DFT results

[r2SCAN meta-GGA] trigonal lead ruthenium sulfide PbRu2S6 (P-31m): formation energy per atom = -0.37 eV atom⁻¹
[r2SCAN meta-GGA] K3AuS2 (R32): formation energy per atom = -0.92 eV atom⁻¹
[r2SCAN meta-GGA] monoclinic hafnium vanadium cobalt silicide HfV3Co4Si4 (Pm): formation energy per atom = -0.61 eV atom⁻¹
[PET-MAD-S 1.6 (machine-learned potential)] orthorhombic intermetallic Ti2Rh3 (Immm): formation energy per atom = -0.80 eV atom⁻¹
[AM05] tetragonal intermetallic NaSr3Pd (I4mm): formation energy per atom = -0.15 eV atom⁻¹
[DFT (PBEsol)] tetragonal intermetallic TiMnPtZn (I-4m2): formation energy per atom = -0.41 eV atom⁻¹
[rev-vdW-DF2] tetragonal intermetallic RuNi3Al4 (P4/mmm): formation energy per atom = -0.69 eV atom⁻¹
[DFT-LDA] BaAg2SiS3Se (Cmm2) (remark: doubtful: it includes the strain energy of another functional's geometry): formation energy per atom = -0.91 eV atom⁻¹
[DFT (PBEsol)] monoclinic intermetallic Zr8Co6PdPt (P2/m) (remark: doubtful): formation energy per atom = -0.40 eV atom⁻¹
[r2SCAN+D3(BJ)] In4PbGe3Te4 (Pm): formation energy per atom = -0.24 eV atom⁻¹
[PET-OMAD-S (machine-learned potential)] hexagonal intermetallic RePt5 (P-62m): formation energy per atom = -0.06 eV atom⁻¹
[DFT (PBEsol)] B6P3NSb2 (P3m1): formation energy per atom = 0.17 eV atom⁻¹
[rev-vdW-DF2] triclinic W2MoSe3STe2 (P1), P1-ordered, unlike-pair fraction 38%: formation energy per atom = -0.48 eV atom⁻¹
[rev-vdW-DF2] triclinic C3H5NO2 (P-1) (remark: doubtful: it includes the strain energy of another functional's geometry): formation energy per atom = -0.48 eV atom⁻¹
[DFT (PBEsol)] trigonal ordered Cd0.125Hg0.875S0.75Se0.25 (P3m1): formation energy per atom = -0.23 eV atom⁻¹
[AM05] orthorhombic rubidium magnesium gold telluride RbMgAuTe2 (Cmme): formation energy per atom = -0.69 eV atom⁻¹
[PET-OMAD-S (machine-learned potential)] tetragonal ordered InAs0.75Sb0.25 (P-4m2): formation energy per atom = -0.16 eV atom⁻¹
[DFT (PBEsol)] cubic intermetallic ZrPdCuIn (F-43m): formation energy per atom = -0.51 eV atom⁻¹
[MS-B86bl] Ta8Ge (I4/mmm): formation energy per atom = -0.06 eV atom⁻¹
[PET-OMat-S (machine-learned potential)] hexagonal intermetallic Hf6NiBi2 (P-62m): formation energy per atom = -0.21 eV atom⁻¹
[RPA@r2SCAN] Al3BN4 (Imm2): formation energy per atom = -1.14 eV atom⁻¹
[rev-vdW-DF2] tetragonal lead zinc oxide PbZnO2 (P4mm): formation energy per atom = -1.20 eV atom⁻¹
[HSE06 hybrid DFT] cubic intermetallic Nb3Cr5 (Im-3m) (remark: doubtful: it includes the strain energy of another functional's geometry): formation energy per atom = 0.75 eV atom⁻¹
[r2SCAN+rVV10] GeSe (Pmma): formation energy per atom = -0.18 eV atom⁻¹ [measured: GeSe (Pnma): formation enthalpy -50.3 kJ/mol (298.15 K, fluorine combustion calorimetry)]
[vdW-DF2] MoRu3NiSi7 (Pmm2) (remark: doubtful: it includes the strain energy of another functional's geometry): formation energy per atom = 0.07 eV atom⁻¹
[r2SCAN meta-GGA] tetragonal silver gallium telluride (I4/mcm): formation energy per atom = -0.12 eV atom⁻¹ [measured: AgGaTe2 (I-42d): formation enthalpy -140.2 kJ/mol]
[BEEF-vdW] monoclinic AgP2VS6 (P2/c) (remark: doubtful: it includes the strain energy of another functional's geometry): formation energy per atom = -0.44 eV atom⁻¹
[DFT-LDA] La3Ni2N6 (I4/mmm) (remark: not the ground state; doubtful: it includes the strain energy of another functional's geometry): formation energy per atom = -0.58 eV atom⁻¹
[DFT (PBEsol)] Sr2TaNbN2O4 (P4bm): formation energy per atom = -2.45 eV atom⁻¹
[HSE06 hybrid DFT] orthorhombic hafnium cobalt palladium germanide Hf2CoPd3Ge3 (Amm2): formation energy per atom = -0.58 eV atom⁻¹
[SevenNet-l3i5 (machine-learned potential)] SnSc2Te4 (R-3m) (remark: doubtful: it includes the strain energy of another functional's geometry): formation energy per atom = -0.40 eV atom⁻¹
[r2SCAN meta-GGA] trigonal GeP2O6F2 (P-3) (remark: doubtful: it includes the strain energy of another functional's geometry): formation energy per atom = -2.39 eV atom⁻¹